First-principles data

crystal  case  functional  remark  distance from B to the nearest host atom [Å]  coordination number of B
additional B atom in a-Al60Ti40  mean across simulation cells, at the energetically most favorable site  r²SCAN  a most stable site has a host atom moved to another place, and a lower one may have been missed; a learned potential made the glass  2.19  7.7
additional B atom in a-Ta4N5  mean across simulation cells, at the energetically most favorable site  r²SCAN  a most stable site has a host atom moved to another place, and a lower one may have been missed; a learned potential made the glass  1.45  6.7